Compound & Symmetry & System & Method & Result \\
\hline
ordered Mg₀.₂₅Zn₀.₇₅Se₀.₇₅Te₀.₂₅ & #38 & +3% biaxial strain in the (001) plane & PET-OMAD-S (machine-learned potential) & strain energy per atom 7.790 meV/atom; half-trace of the in-plane stress tensor (compression negative) 1.654 GPa \\
B1 ZnO & - & +1.5% uniaxial strain along [001] & SCAN+rVV10 & strain energy per atom 0.811 meV/atom; uniaxial stress (+ tensile, − compressive) 1.888 GPa \\
BaNiO3 & P63mc & +2% biaxial strain in the (0001) plane & PET-OMat-S (machine-learned potential) & strain energy per atom 6.320 meV/atom; half-trace of the in-plane stress tensor (compression negative) 3.530 GPa \\
antifluorite Mg₂Si & - & -1.2% uniaxial strain along [001] & LDA & strain energy per atom 1.118 meV/atom; uniaxial stress (+ tensile, − compressive) -1.451 GPa \\
BiLi₂Rb₄Sb & #38 & +3% uniaxial strain along [001], other dimensions held & PET-OMat-S (machine-learned potential) & strain energy per atom 2.053 meV/atom; uniaxial stress (+ tensile, − compressive) 0.517 GPa \\
Pb₃SnIr₂ & #224 & +3% shear strain between [001] and [110] & optB88-vdW & strain energy per atom 1.020 meV/atom; shear stress σs 0.445 GPa \\
WMo2 & P-1 & -3% biaxial strain in the (010) plane & EAM (force field) & strain energy per atom 45.98 meV/atom; half-trace of the in-plane stress tensor (compression negative) -16.04 GPa \\
InLaO₃ & #194 & +2.4% biaxial strain in the (0001) plane & GGA-PBEsol & strain energy per atom 9.417 meV/atom; half-trace of the in-plane stress tensor (compression negative) 4.044 GPa \\
Ga3AlPN3 & Pm & -1.6% uniaxial strain along [100] & SevenNet-0 (machine-learned potential) & strain energy per atom 1.614 meV/atom; uniaxial stress (+ tensile, − compressive) -2.363 GPa \\
In5P4Sb & I-4m2 & -3% biaxial strain in the (001) plane, other dimensions held & r²SCAN & strain energy per atom 22.97 meV/atom; half-trace of the in-plane stress tensor (compression negative) -4.771 GPa \\
Al₂BAs₃ & #44 & +0.5% biaxial strain in the (100) plane & r²SCAN & strain energy per atom 0.674 meV/atom; half-trace of the in-plane stress tensor (compression negative) 1.088 GPa \\
Sc2InN3 & Immm & +2% uniaxial strain along [100] & r²SCAN & strain energy per atom 4.917 meV/atom; uniaxial stress (+ tensile, − compressive) 6.797 GPa \\
GaCdSbSe & #160 & -2% biaxial strain in the (0001) plane & MS-PBEl & strain energy per atom 7.203 meV/atom; half-trace of the in-plane stress tensor (compression negative) -1.970 GPa \\
Ga3AlN4 & I-42m & -1.5% uniaxial strain along [001] & GFN1-xTB (tight binding) & strain energy per atom 0.883 meV/atom; uniaxial stress (+ tensile, − compressive) -1.471 GPa \\
Cd₃PBrI₂ & #6 & -0.75% uniaxial strain along [010] & r²SCAN & strain energy per atom 0.216 meV/atom; uniaxial stress (+ tensile, − compressive) -0.266 GPa \\
PbCs₂Br₄ & #12 & +2% biaxial strain in the (010) plane & r2SCAN+rVV10 & strain energy per atom 2.786 meV/atom; half-trace of the in-plane stress tensor (compression negative) 0.570 GPa \\
CoFe₂Ge & #123 & +1% biaxial strain in the (100) plane, other dimensions held & PET-OMat-S (machine-learned potential) & strain energy per atom 2.431 meV/atom; half-trace of the in-plane stress tensor (compression negative) 3.189 GPa \\
Zn2SSe & P3m1 & +1% biaxial strain in the (0001) plane & r²SCAN & strain energy per atom 1.817 meV/atom; half-trace of the in-plane stress tensor (compression negative) 1.430 GPa \\
zinc-blende GaAs & - & +2% biaxial strain in the (110) plane & GGA-PBEsol & strain energy per atom 8.208 meV/atom; half-trace of the in-plane stress tensor (compression negative) 2.849 GPa \\
SrCaS2 & R-3m & +1% biaxial strain in the (10-10) plane & SCAN+rVV10 & strain energy per atom 1.969 meV/atom; half-trace of the in-plane stress tensor (compression negative) 1.199 GPa \\
CsMg4PAs2 & P4/mmm & +2% biaxial strain in the (100) plane & LDA & strain energy per atom 4.451 meV/atom; half-trace of the in-plane stress tensor (compression negative) 1.411 GPa \\
GeS₂ & #122 & +1.2% uniaxial strain along [110] & r²SCAN & strain energy per atom 0.138 meV/atom; uniaxial stress (+ tensile, − compressive) 0.245 GPa \\
zinc-blende InSb & F-43m & +2.4% uniaxial strain along [001], other dimensions held & WC & strain energy per atom 3.174 meV/atom; uniaxial stress (+ tensile, − compressive) 1.424 GPa \\
ordered AlAs₀.₇₅Sb₀.₂₅ & #25 & -0.5% biaxial strain in the (001) plane & GGA-PBEsol & strain energy per atom 0.404 meV/atom; half-trace of the in-plane stress tensor (compression negative) -0.503 GPa \\